{"compound": "γ-InSe (R3m) with 3.12 at.% of the Se sublattice occupied by P (5.3×10^20 cm^-3)", "system": "bulk, neutral dopants in a periodic supercell, site with 3 In neighbors below the layer midplane (along z), pristine r2SCAN+rVV10 lattice constants, 3m site symmetry, SOC neglected", "method": "TASK on r²SCAN+rVV10 geometries", "remark": "not checked against measurements; another form is close in energy, and other methods may prefer it", "energy of the VBM above the Fermi level for the undoped host at the same hole concentration, assuming rigid bands [eV]": 0.325, "density of states at the Fermi energy for a rigid-band model of the pristine host with equal hole density [per eV per cm³]": 2.8e+21}